First-principles data

Crystal, Symmetry, Functional, Calculated band gap [eV]
barium calcium titanium oxide (BaCaTi2O6), P4/mmm, r²SCAN, 2.24
strontium phosphide (Sr3P4), Fdd2, HSE06, 1.53